DFT results

Compound & Symmetry & Case & Functional & Remark & Midgap formation energy [eV] \\
\hline
AgZn$_{2}$AlS$_{4}$ & I-42m, tetragonal & In$_{\mathrm{Zn}}$ defect, in the growth that favours it most & r2SCAN with HSE06 band edges & further charges may be stable & 0.25 \\